Computed values

According to r²SCAN, PbGe8Si3 (P3m1) has an a of 4.022 Å, a unit-cell parameter c of 20.01 Å, a volumetric mass density of 5.168 g/cm3, a mean nearest-neighbour distance of 2.445 Å, a minimum first-shell distance around Si of 2.397 Å and a largest Si–ligand distance in the first coordination shell of 2.571 Å.

At the r²SCAN level, Sc2PBi (P6_3/mmc) ((11-20) plane strained biaxially by +1.5%) shows an a of 3.953 Å, a unit-cell parameter c of 13.77 Å, a volumetric mass density of 5.975 g/cm3, a mean nearest-neighbour distance of 2.757 Å, a minimum first-shell distance around Bi of 3.023 Å and a largest Bi–ligand distance in the first coordination shell of 3.027 Å.

At the r²SCAN level, Sc2GaP (scandium gallium phosphide) (Cmcm) shows an a of 3.857 Å, a b-axis lattice constant of 21.03 Å, a unit-cell parameter c of 3.839 Å, a volumetric mass density of 4.065 g/cm3 and a mean nearest-neighbour distance of 2.552 Å.

At the r²SCAN+rVV10 level, W2SeS2Te (Cm) (+1% axial strain in the [001] direction) shows an a of 27.15 Å, a b-axis lattice constant of 3.280 Å, a unit-cell parameter c of 5.721 Å, a volumetric mass density of 8.476 g/cm3, a mean nearest-neighbour distance of 2.482 Å and a minimum first-shell distance around W of 2.394 Å.

At the r²SCAN+rVV10 level, AlSiTe3 (P-31m) shows an a of 6.863 Å, a unit-cell parameter c of 7.149 Å, a volumetric mass density of 4.987 g/cm3 and a mean nearest-neighbour distance of 2.530 Å.

At the r²SCAN+rVV10 level, IrMnTe4 (iridium manganese telluride) (P2/m) shows an a of 5.601 Å, a b-axis lattice constant of 3.974 Å, a unit-cell parameter c of 6.833 Å, a volumetric mass density of 8.270 g/cm3, a mean nearest-neighbour distance of 2.666 Å and a lattice angle β of the conventional cell of 90.44 deg.

At the r²SCAN level, Ba2Y2O5 (barium yttrium oxide) (C2/m) (-4.5% axial strain in the [100] direction) shows an a of 11.79 Å, a b-axis lattice constant of 4.374 Å, a unit-cell parameter c of 7.041 Å, a volumetric mass density of 5.765 g/cm3, a mean nearest-neighbour distance of 2.335 Å and a minimum first-shell distance around Ba of 2.607 Å.

According to r²SCAN, YRuCu intermetallic (Imma) ((001) plane strained biaxially by +1%) has an a of 5.133 Å, a b-axis lattice constant of 5.203 Å, a unit-cell parameter c of 7.684 Å, a volumetric mass density of 8.207 g/cm3, a mean nearest-neighbour distance of 2.736 Å and a minimum first-shell distance around Ru of 2.601 Å.

According to r²SCAN, CaCuAl (P-62m) has an a of 7.023 Å, a unit-cell parameter c of 4.163 Å, a volumetric mass density of 3.659 g/cm3 and a mean nearest-neighbour distance of 2.761 Å.

At the r²SCAN level, NiPt2Au9 intermetallic (C2/m) shows an a of 4.959 Å, a b-axis lattice constant of 8.583 Å, a unit-cell parameter c of 9.494 Å, a volumetric mass density of 18.54 g/cm3, a mean nearest-neighbour distance of 2.799 Å and a lattice angle β of the conventional cell of 99.99 deg.

According to r²SCAN, Sn2Zn2AsSb3 (C2) has an a of 13.88 Å, a b-axis lattice constant of 6.206 Å, a unit-cell parameter c of 6.198 Å, a volumetric mass density of 5.613 g/cm3, a mean nearest-neighbour distance of 2.584 Å and a lattice angle β of the conventional cell of 116.4 deg.

At the r²SCAN level, TaNb5N6 (tantalum niobium nitride) (R32) shows an a of 5.110 Å, a unit-cell parameter c of 17.27 Å, a volumetric mass density of 9.306 g/cm3 and a mean nearest-neighbour distance of 2.221 Å.

According to HSE06+D3, zirconium diselenide (R-3m) ((0001) plane strained biaxially by -0.75%) has an a of 3.748 Å, a unit-cell parameter c of 19.53 Å, a volumetric mass density of 5.225 g/cm3, a mean nearest-neighbour distance of 2.678 Å, a minimum first-shell distance around Zr of 2.678 Å and a largest Zr–ligand distance in the first coordination shell of 2.678 Å. In experiments on unstrained ZrSe2 (hexagonal, P-3m1), the density is 5.48 g/cm³.

According to r²SCAN, Ba2ZrPdO6 (Fm-3m) has an a of 8.195 Å, a volumetric mass density of 6.859 g/cm3 and a mean nearest-neighbour distance of 2.198 Å.

At the r²SCAN level, VRu2Si (vanadium ruthenium silicide) (Fm-3m) (at 5 gigapascals) (remark: not the ground state) shows an a of 5.865 Å, a volumetric mass density of 9.257 g/cm3, a mean nearest-neighbour distance of 2.540 Å, a minimum first-shell distance around V of 2.540 Å, a largest V–ligand distance in the first coordination shell of 2.540 Å and a relative change in volume ΔV/V0 of -1.718 %.

According to r²SCAN, BiInS3 (bismuth indium sulfide) (P2_1/m) has an a of 6.600 Å, a b-axis lattice constant of 3.902 Å, a unit-cell parameter c of 9.960 Å, a volumetric mass density of 5.437 g/cm3, a mean nearest-neighbour distance of 2.647 Å and a lattice angle β of the conventional cell of 90.55 deg.

According to r²SCAN, CV2 (P-3m1) (+2% axial strain in the [0001] direction) has an a of 2.867 Å, a unit-cell parameter c of 4.592 Å, a volumetric mass density of 5.785 g/cm3, a mean nearest-neighbour distance of 2.021 Å, a minimum first-shell distance around V of 2.021 Å and a largest V–ligand distance in the first coordination shell of 2.021 Å. In the lab, unstrained CV2 (Mo2C type, P-3m1) shows a = 2.9, c = 4.587 Å and a density of 5.75 g/cm³ (x-ray).

At the r²SCAN level, CaAl2C2 (calcium aluminum carbide) (P-3m1) shows an a of 3.461 Å, a unit-cell parameter c of 6.256 Å, a volumetric mass density of 3.021 g/cm3, a mean nearest-neighbour distance of 2.182 Å, a minimum first-shell distance around C of 2.053 Å and a largest C–ligand distance in the first coordination shell of 2.156 Å.

At the r²SCAN level, ScSbO4 (Cmmm) (+1.6% axial strain in the [010] direction) shows an a of 6.617 Å, a b-axis lattice constant of 6.997 Å, a unit-cell parameter c of 3.126 Å, a volumetric mass density of 5.295 g/cm3, a mean nearest-neighbour distance of 1.998 Å and a minimum first-shell distance around Sb of 1.951 Å.

According to HSE, HgPbS2 (mercury lead sulfide) (P-4m2) has an a of 4.403 Å, a unit-cell parameter c of 6.322 Å, a volumetric mass density of 6.395 g/cm3, a mean nearest-neighbour distance of 2.653 Å, a minimum first-shell distance around S of 2.590 Å and a largest S–ligand distance in the first coordination shell of 2.841 Å.

At the r²SCAN level, La2Rh2Ag (P2/m) (-2.4% biaxial strain in the (001) plane) shows an a of 3.929 Å, a b-axis lattice constant of 3.787 Å, a unit-cell parameter c of 7.960 Å, a volumetric mass density of 8.553 g/cm3, a mean nearest-neighbour distance of 2.788 Å and a minimum first-shell distance around La of 2.795 Å.

At the r²SCAN level, CoNiSi2 (cobalt nickel silicide) (Pmc2_1) shows an a of 3.151 Å, a b-axis lattice constant of 5.750 Å, a unit-cell parameter c of 5.157 Å, a volumetric mass density of 6.177 g/cm3 and a mean nearest-neighbour distance of 2.257 Å.

According to r²SCAN, Sn3Pb3Se2Te4 (C2/m) ((010) plane strained biaxially by +1.5%) has an a of 19.91 Å, a b-axis lattice constant of 4.437 Å, a unit-cell parameter c of 9.145 Å, a volumetric mass density of 6.973 g/cm3, a mean nearest-neighbour distance of 3.071 Å and a minimum first-shell distance around Se of 2.908 Å.

According to r²SCAN, MoCo2 intermetallic (Cmcm) has an a of 2.598 Å, a b-axis lattice constant of 13.25 Å, a unit-cell parameter c of 4.099 Å, a volumetric mass density of 10.06 g/cm3, a mean nearest-neighbour distance of 2.523 Å and a minimum first-shell distance around Mo of 2.519 Å.